First-principles data

HSE06 on r2SCAN+rVV10 geometries predicts that antipolar orthorhombic (Pbca) ZrO2 with Pr on 18.8% of the cation sites and compensating vacancies on 4.69% of the O sites (stress-free, one quasi-random Zr26Pr6O61 cell) (remark: not checked against measurements) has an energy relative to the monoclinic phase of 12.3 meV per formula unit.
r2SCAN+rVV10 gives Ga+V co-substituted ZrO2 with the tetragonal P42/nmc structure (cation-site fractions: 6.25% Ga, 6.25% V) (stress-free, one quasi-random Zr28Ga2V2O64 cell) (remark: this method missed its lab check; the tetragonal cell is distorted, and is tetragonal only on average) an energy relative to the monoclinic phase of -7.1 meV per formula unit.